Relaxed structures from a DFT study of these cases, among others:
- the reaction 1/2 Br2(g) → Br(surface) on initially bare Rh(111), after adsorbing 1.3 Br per nm²
- the reaction Br(g) → Br(surface) on initially bare Rh(111), after adsorbing 1.3 Br per nm²
- the reaction HBr(g) → Br(surface) + 1/2 H2(g) on initially bare Rh(111), after adsorbing 1.3 Br per nm²
- the removal of one surface atom as Rh(g) on initially bare Rh(111), after adsorbing 1.3 Br per nm²
- the removal of one surface atom as Rh(g) on bare Rh(111)
- the reaction 1/2 Br2(g) → Br(surface) on initially bare Rh(111), after adsorbing 4.0 Br per nm²
- the reaction Br(g) → Br(surface) on initially bare Rh(111), after adsorbing 4.0 Br per nm²
- the reaction HBr(g) → Br(surface) + 1/2 H2(g) on initially bare Rh(111), after adsorbing 4.0 Br per nm²

They can include metastable forms and reference structures, such as a clean host or a free molecule. Learned potentials proposed many of the starting structures, and made any amorphous part.

The starting surface (Rh60, net moment 8.8 μB), relaxed in r2SCAN+rVV10 with the first 24 atoms held:
60
Lattice="9.2788 0 0 -4.6394 8.0357 0 0 0 28" pbc="T T F"
Rh 3.093 0 2
Rh 7.732 0 2
Rh 0.773 1.339 2
Rh 5.413 1.339 2
Rh -1.546 2.679 2
Rh 3.093 2.679 2
Rh 0.773 4.018 2
Rh 5.413 4.018 2
Rh -1.546 5.357 2
Rh 3.093 5.357 2
Rh -3.866 6.696 2
Rh 0.773 6.696 2
Rh 1.546 0 4.187
Rh 6.186 0 4.187
Rh -0.773 1.339 4.187
Rh 3.866 1.339 4.187
Rh 1.546 2.679 4.187
Rh 6.186 2.679 4.187
Rh -0.773 4.018 4.187
Rh 3.866 4.018 4.187
Rh -3.093 5.357 4.187
Rh 1.546 5.357 4.187
Rh -0.773 6.696 4.187
Rh 3.866 6.696 4.187
Rh 0 0 6.366
Rh 4.639 0 6.366
Rh 2.32 1.339 6.366
Rh 6.959 1.339 6.366
Rh 0 2.678 6.366
Rh 4.639 2.678 6.366
Rh -2.32 4.018 6.366
Rh 2.32 4.018 6.365
Rh 0 5.357 6.366
Rh 4.639 5.357 6.366
Rh -2.32 6.696 6.366
Rh 2.32 6.696 6.366
Rh 3.093 -0.001 8.549
Rh 7.732 0 8.549
Rh 0.773 1.339 8.549
Rh 5.412 1.339 8.549
Rh -1.547 2.679 8.55
Rh 3.093 2.678 8.549
Rh 0.773 4.018 8.549
Rh 5.412 4.017 8.55
Rh -1.547 5.357 8.55
Rh 3.093 5.357 8.549
Rh -3.866 6.696 8.549
Rh 0.773 6.696 8.549
Rh 1.546 0.001 10.698
Rh 6.186 0.001 10.698
Rh -0.772 1.34 10.698
Rh 3.867 1.34 10.698
Rh 1.547 2.678 10.698
Rh 6.186 2.678 10.699
Rh -0.773 4.019 10.698
Rh 3.866 4.019 10.698
Rh -3.092 5.358 10.698
Rh 1.548 5.358 10.698
Rh -0.773 6.696 10.699
Rh 3.867 6.696 10.698

The surface at one coverage (BrRh60, net moment 5.7 μB), relaxed in r2SCAN+rVV10 with the first 24 atoms held:
61
Lattice="9.2788 0 0 -4.6394 8.0357 0 0 0 28" pbc="T T F"
Rh 3.093 0 2
Rh 7.732 0 2
Rh 0.773 1.339 2
Rh 5.413 1.339 2
Rh -1.546 2.679 2
Rh 3.093 2.679 2
Rh 0.773 4.018 2
Rh 5.413 4.018 2
Rh -1.546 5.357 2
Rh 3.093 5.357 2
Rh -3.866 6.696 2
Rh 0.773 6.696 2
Rh 1.546 0 4.187
Rh 6.186 0 4.187
Rh -0.773 1.339 4.187
Rh 3.866 1.339 4.187
Rh 1.546 2.679 4.187
Rh 6.186 2.679 4.187
Rh -0.773 4.018 4.187
Rh 3.866 4.018 4.187
Rh -3.093 5.357 4.187
Rh 1.546 5.357 4.187
Rh -0.773 6.696 4.187
Rh 3.866 6.696 4.187
Rh 0 0 6.366
Rh 4.649 0 6.355
Rh 2.324 1.338 6.37
Rh 6.958 1.343 6.37
Rh -0.003 2.681 6.37
Rh 4.639 2.679 6.368
Rh -2.325 4.026 6.355
Rh 2.315 4.009 6.355
Rh 0 5.357 6.368
Rh 4.636 5.354 6.37
Rh -2.316 6.697 6.37
Rh 2.319 6.692 6.37
Rh 7.733 0 8.546
Rh 0.772 1.338 8.547
Rh 5.41 1.336 8.543
Rh 3.091 2.682 8.542
Rh 0.778 4.018 8.542
Rh 5.417 4.017 8.543
Rh -1.548 5.353 8.543
Rh -3.867 6.697 8.546
Rh 0.77 6.7 8.543
Rh 3.077 0 8.573
Rh -1.539 2.665 8.573
Rh 3.101 5.37 8.574
Rh 1.599 0.001 10.728
Rh 6.155 0.001 10.689
Rh 3.875 1.35 10.696
Rh -0.799 1.385 10.728
Rh 1.562 2.706 10.689
Rh 6.174 2.682 10.696
Rh -0.769 4.031 10.696
Rh 3.87 4.006 10.696
Rh -3.077 5.331 10.689
Rh 1.534 5.355 10.696
Rh -0.764 6.688 10.696
Rh 3.84 6.651 10.729
Br -4.64 8.035 12.707

The surface at one coverage (Br3Rh60, net moment 4.3 μB), relaxed in r2SCAN+rVV10 with the first 24 atoms held:
63
Lattice="9.2788 0 0 -4.6394 8.0357 0 0 0 28" pbc="T T F"
Rh 3.093 0 2
Rh 7.732 0 2
Rh 0.773 1.339 2
Rh 5.413 1.339 2
Rh -1.546 2.679 2
Rh 3.093 2.679 2
Rh 0.773 4.018 2
Rh 5.413 4.018 2
Rh -1.546 5.357 2
Rh 3.093 5.357 2
Rh -3.866 6.696 2
Rh 0.773 6.696 2
Rh 1.546 0 4.187
Rh 6.186 0 4.187
Rh -0.773 1.339 4.187
Rh 3.866 1.339 4.187
Rh 1.546 2.679 4.187
Rh 6.186 2.679 4.187
Rh -0.773 4.018 4.187
Rh 3.866 4.018 4.187
Rh -3.093 5.357 4.187
Rh 1.546 5.357 4.187
Rh -0.773 6.696 4.187
Rh 3.866 6.696 4.187
Rh -0.002 0.002 6.36
Rh 2.32 1.339 6.368
Rh 6.962 1.339 6.36
Rh -0.002 2.675 6.359
Rh 4.638 2.681 6.36
Rh -2.32 4.018 6.368
Rh 2.322 4.018 6.36
Rh -0.002 5.36 6.36
Rh 4.638 5.354 6.359
Rh -2.317 6.696 6.36
Rh 2.319 6.696 6.368
Rh -0.002 8.033 6.359
Rh 7.733 0.001 8.535
Rh 0.771 1.339 8.535
Rh -1.546 2.676 8.535
Rh 3.093 2.679 8.535
Rh 5.411 4.017 8.535
Rh -1.546 5.358 8.535
Rh 3.093 5.355 8.535
Rh 0.771 6.696 8.535
Rh -1.546 8.034 8.535
Rh 5.412 1.338 8.614
Rh 0.773 4.017 8.614
Rh 5.412 6.695 8.614
Rh 6.172 0.024 10.723
Rh -0.773 1.34 10.666
Rh 3.894 1.339 10.723
Rh 1.533 2.703 10.723
Rh 6.172 2.655 10.723
Rh -0.745 4.018 10.723
Rh 3.866 4.018 10.666
Rh 1.533 5.334 10.723
Rh -3.107 5.381 10.723
Rh -0.773 6.697 10.666
Rh 3.894 6.697 10.723
Rh -3.106 8.012 10.723
Br 2.319 1.338 12.737
Br 6.959 4.017 12.737
Br 2.319 6.695 12.737

The surface at one coverage (Br4Rh60, net moment 4 μB), relaxed in r2SCAN+rVV10 with the first 24 atoms held:
64
Lattice="9.2788 0 0 -4.6394 8.0357 0 0 0 28" pbc="T T F"
Rh 3.093 0 2
Rh 7.732 0 2
Rh 0.773 1.339 2
Rh 5.413 1.339 2
Rh -1.546 2.679 2
Rh 3.093 2.679 2
Rh 0.773 4.018 2
Rh 5.413 4.018 2
Rh -1.546 5.357 2
Rh 3.093 5.357 2
Rh -3.866 6.696 2
Rh 0.773 6.696 2
Rh 1.546 0 4.187
Rh 6.186 0 4.187
Rh -0.773 1.339 4.187
Rh 3.866 1.339 4.187
Rh 1.546 2.679 4.187
Rh 6.186 2.679 4.187
Rh -0.773 4.018 4.187
Rh 3.866 4.018 4.187
Rh -3.093 5.357 4.187
Rh 1.546 5.357 4.187
Rh -0.773 6.696 4.187
Rh 3.866 6.696 4.187
Rh 0 0 6.338
Rh 4.639 0 6.338
Rh -2.32 4.018 6.338
Rh 2.32 4.018 6.338
Rh 2.319 1.339 6.369
Rh 6.959 1.339 6.369
Rh 0 2.678 6.369
Rh 4.639 2.678 6.369
Rh -0.001 5.357 6.369
Rh 4.639 5.357 6.369
Rh -2.32 6.696 6.369
Rh 2.32 6.696 6.369
Rh 3.082 -0.001 8.553
Rh 7.721 -0.001 8.553
Rh 0.778 1.348 8.553
Rh 5.417 1.348 8.553
Rh -1.542 2.669 8.553
Rh 3.098 2.669 8.553
Rh 0.762 4.017 8.553
Rh 5.402 4.017 8.553
Rh -1.542 5.366 8.553
Rh 3.098 5.366 8.553
Rh -3.861 6.687 8.553
Rh 0.778 6.687 8.553
Rh 1.566 0 10.701
Rh 6.205 0 10.701
Rh -0.783 1.356 10.702
Rh 3.857 1.356 10.702
Rh 1.537 2.662 10.702
Rh 6.176 2.662 10.702
Rh -0.754 4.018 10.701
Rh 3.885 4.018 10.701
Rh -3.103 5.374 10.702
Rh 1.537 5.374 10.702
Rh -0.783 6.68 10.702
Rh 3.857 6.68 10.702
Br -2.32 4.017 12.735
Br 2.319 4.017 12.735
Br -4.64 8.035 12.735
Br 0 8.035 12.735

The surface at one coverage (Br6Rh60, net moment 3.1 μB), relaxed in r2SCAN+rVV10 with the first 24 atoms held:
66
Lattice="9.2788 0 0 -4.6394 8.0357 0 0 0 28" pbc="T T F"
Rh 3.093 0 2
Rh 7.732 0 2
Rh 0.773 1.339 2
Rh 5.413 1.339 2
Rh -1.546 2.679 2
Rh 3.093 2.679 2
Rh 0.773 4.018 2
Rh 5.413 4.018 2
Rh -1.546 5.357 2
Rh 3.093 5.357 2
Rh -3.866 6.696 2
Rh 0.773 6.696 2
Rh 1.546 0 4.187
Rh 6.186 0 4.187
Rh -0.773 1.339 4.187
Rh 3.866 1.339 4.187
Rh 1.546 2.679 4.187
Rh 6.186 2.679 4.187
Rh -0.773 4.018 4.187
Rh 3.866 4.018 4.187
Rh -3.093 5.357 4.187
Rh 1.546 5.357 4.187
Rh -0.773 6.696 4.187
Rh 3.866 6.696 4.187
Rh 4.641 0.001 6.342
Rh -0.001 2.676 6.349
Rh -2.314 4.011 6.348
Rh 9.274 0.005 6.354
Rh 2.319 1.338 6.359
Rh 6.957 1.336 6.365
Rh 4.649 2.675 6.361
Rh 2.315 4.014 6.354
Rh 0 5.359 6.366
Rh 4.642 5.356 6.365
Rh -2.322 6.701 6.359
Rh 2.316 6.69 6.366
Rh 0.779 1.335 8.526
Rh 7.725 2.672 8.533
Rh 0.779 4.032 8.54
Rh 5.398 4.013 8.539
Rh -3.856 6.684 8.547
Rh 0.786 6.688 8.548
Rh 7.727 0.014 8.577
Rh 5.399 1.344 8.586
Rh 3.082 2.674 8.55
Rh -1.542 5.349 8.559
Rh 3.082 5.373 8.563
Rh -1.548 8.035 8.563
Rh 6.189 0.027 10.721
Rh 8.474 1.338 10.681
Rh 1.565 2.653 10.658
Rh 6.153 2.677 10.728
Rh -0.762 4.037 10.669
Rh 3.875 4.011 10.665
Rh 6.179 5.342 10.698
Rh -0.797 6.697 10.673
Rh 3.891 6.713 10.707
Rh -3.07 8.012 10.711
Rh 3.847 1.346 10.781
Rh 1.581 5.385 10.853
Br 0.051 2.675 12.672
Br 0.555 6.779 12.734
Br 6.316 4.02 12.846
Br 2.916 4.549 12.874
Br -4.219 7.37 12.851
Br 3.632 1.372 13.212

The surface at one coverage (Br9Rh60, net moment 2.9 μB), relaxed in r2SCAN+rVV10 with the first 24 atoms held:
69
Lattice="9.2788 0 0 -4.6394 8.0357 0 0 0 28" pbc="T T F"
Rh 3.093 0 2
Rh 7.732 0 2
Rh 0.773 1.339 2
Rh 5.413 1.339 2
Rh -1.546 2.679 2
Rh 3.093 2.679 2
Rh 0.773 4.018 2
Rh 5.413 4.018 2
Rh -1.546 5.357 2
Rh 3.093 5.357 2
Rh -3.866 6.696 2
Rh 0.773 6.696 2
Rh 1.546 0 4.187
Rh 6.186 0 4.187
Rh -0.773 1.339 4.187
Rh 3.866 1.339 4.187
Rh 1.546 2.679 4.187
Rh 6.186 2.679 4.187
Rh -0.773 4.018 4.187
Rh 3.866 4.018 4.187
Rh -3.093 5.357 4.187
Rh 1.546 5.357 4.187
Rh -0.773 6.696 4.187
Rh 3.866 6.696 4.187
Rh 2.323 4.013 6.343
Rh -2.322 6.699 6.341
Rh 2.317 6.691 6.349
Rh 4.635 0.003 6.352
Rh 2.32 1.34 6.358
Rh 6.956 1.343 6.376
Rh 0 2.676 6.353
Rh 4.639 2.686 6.358
Rh -2.322 4.024 6.355
Rh -0.003 5.355 6.355
Rh 4.637 5.353 6.365
Rh 4.637 8.03 6.356
Rh 7.758 0.027 8.547
Rh 3.092 2.663 8.539
Rh 0.762 4.006 8.509
Rh 3.103 5.36 8.533
Rh 0.776 6.684 8.549
Rh 0.742 1.349 8.57
Rh 5.432 1.331 8.558
Rh 7.721 2.66 8.568
Rh 5.412 3.999 8.588
Rh -1.576 5.366 8.567
Rh -3.863 6.71 8.567
Rh -1.535 8.031 8.567
Rh -0.766 4.033 10.615
Rh 1.518 5.359 10.641
Rh 1.555 0.003 10.693
Rh 3.874 1.313 10.676
Rh 1.505 2.65 10.654
Rh 3.879 4.032 10.681
Rh 3.889 6.747 10.661
Rh 1.589 8.029 10.657
Rh 6.255 2.606 10.844
Rh 6.171 5.375 10.765
Rh -0.779 6.687 10.772
Br -1.188 2.745 12.589
Br 2.184 4.066 12.673
Br 2.816 7.488 12.75
Br 4.825 1.895 12.86
Br 1.39 0.674 13.025
Br 5.624 5.234 13.175
Br -0.466 6.507 13.207
Rh -2.528 7.001 14.463
Br 3.378 0.435 15.897
Br 4.826 7.095 15.912

The surface at one coverage (Br9Rh60, net moment 3 μB), relaxed in r2SCAN+rVV10 with the first 24 atoms held:
69
Lattice="9.2788 0 0 -4.6394 8.0357 0 0 0 28" pbc="T T F"
Rh 3.093 0 2
Rh 7.732 0 2
Rh 0.773 1.339 2
Rh 5.413 1.339 2
Rh -1.546 2.679 2
Rh 3.093 2.679 2
Rh 0.773 4.018 2
Rh 5.413 4.018 2
Rh -1.546 5.357 2
Rh 3.093 5.357 2
Rh -3.866 6.696 2
Rh 0.773 6.696 2
Rh 1.546 0 4.187
Rh 6.186 0 4.187
Rh -0.773 1.339 4.187
Rh 3.866 1.339 4.187
Rh 1.546 2.679 4.187
Rh 6.186 2.679 4.187
Rh -0.773 4.018 4.187
Rh 3.866 4.018 4.187
Rh -3.093 5.357 4.187
Rh 1.546 5.357 4.187
Rh -0.773 6.696 4.187
Rh 3.866 6.696 4.187
Rh 4.643 0.005 6.347
Rh 6.949 1.344 6.342
Rh 2.318 4.012 6.344
Rh 2.327 1.334 6.359
Rh -0.005 2.667 6.353
Rh 4.63 2.68 6.364
Rh 6.951 4.015 6.351
Rh 0.005 5.358 6.358
Rh 4.637 5.365 6.364
Rh -2.316 6.7 6.352
Rh 2.324 6.696 6.37
Rh -4.637 8.034 6.353
Rh 5.41 1.342 8.527
Rh 7.725 2.687 8.517
Rh 0.784 4.01 8.504
Rh 3.102 5.341 8.55
Rh -1.535 5.362 8.538
Rh 0.798 6.7 8.546
Rh 0.763 1.321 8.569
Rh 3.092 2.661 8.579
Rh 5.402 4.028 8.586
Rh 5.396 6.691 8.565
Rh -1.569 8.026 8.552
Rh 3.095 8.024 8.551
Rh -0.759 1.375 10.655
Rh 3.83 1.351 10.711
Rh 1.549 2.668 10.699
Rh 6.193 2.672 10.677
Rh -0.752 4.028 10.67
Rh -3.045 5.347 10.698
Rh 1.542 5.343 10.707
Rh -0.8 6.676 10.658
Rh 1.571 8.028 10.682
Rh 1.525 0.036 10.778
Rh 3.913 3.937 10.87
Br 3.68 6.429 11.501
Br 0.746 4.053 12.717
Br -0.126 7.969 12.678
Br 7.265 1.814 12.764
Br -2.433 5.25 13.072
Br 1.05 0.291 13.332
Br 3.927 3.671 13.431
Rh 4.63 6.063 13.78
Br 2.509 6.791 14.744
Br 5.602 5.746 15.981

The surface at one coverage (Br12Rh60, net moment 3.7 μB), relaxed in r2SCAN+rVV10 with the first 24 atoms held:
72
Lattice="9.2788 0 0 -4.6394 8.0357 0 0 0 28" pbc="T T F"
Rh 3.093 0 2
Rh 7.732 0 2
Rh 0.773 1.339 2
Rh 5.413 1.339 2
Rh -1.546 2.679 2
Rh 3.093 2.679 2
Rh 0.773 4.018 2
Rh 5.413 4.018 2
Rh -1.546 5.357 2
Rh 3.093 5.357 2
Rh -3.866 6.696 2
Rh 0.773 6.696 2
Rh 1.546 0 4.187
Rh 6.186 0 4.187
Rh -0.773 1.339 4.187
Rh 3.866 1.339 4.187
Rh 1.546 2.679 4.187
Rh 6.186 2.679 4.187
Rh -0.773 4.018 4.187
Rh 3.866 4.018 4.187
Rh -3.093 5.357 4.187
Rh 1.546 5.357 4.187
Rh -0.773 6.696 4.187
Rh 3.866 6.696 4.187
Rh 0.001 0.005 6.349
Rh 4.642 2.683 6.343
Rh 4.651 0.001 6.351
Rh 2.328 1.345 6.356
Rh 6.959 1.342 6.365
Rh 0 2.673 6.36
Rh 2.312 4.023 6.355
Rh 6.951 4.012 6.357
Rh -0.006 5.351 6.357
Rh 4.627 5.366 6.353
Rh -2.312 6.697 6.356
Rh 2.311 6.699 6.357
Rh 3.107 0.006 8.521
Rh 5.447 1.314 8.547
Rh 5.424 4.012 8.529
Rh 5.401 6.711 8.509
Rh 3.084 8.03 8.528
Rh 0.751 1.335 8.561
Rh 7.737 2.649 8.593
Rh 3.108 2.667 8.551
Rh 0.763 3.999 8.577
Rh -1.544 5.345 8.556
Rh 3.087 5.355 8.57
Rh 0.788 6.694 8.562
Rh 1.553 0.009 10.639
Rh 3.87 1.293 10.639
Rh 6.196 2.642 10.695
Rh 1.552 2.679 10.697
Rh 3.872 4.027 10.68
Rh 1.551 5.36 10.709
Rh 6.17 5.359 10.663
Rh -0.791 6.673 10.651
Rh 3.827 6.769 10.697
Rh -0.763 4.039 10.752
Br 7.565 0.846 11.693
Br -3.777 6.728 12.695
Br -0.21 7.99 12.729
Br 4.856 3.363 12.869
Br 1.381 2.054 13.082
Br 2.072 5.62 13.099
Br -1.183 4.299 13.191
Rh 3.588 1.719 14.294
Rh 0.845 4.004 14.55
Br 5.698 1.515 15.488
Br 2.47 0.129 15.723
Br 2.952 3.568 15.798
Br -0.299 2.427 16.01
Br 0.3 5.856 16.018
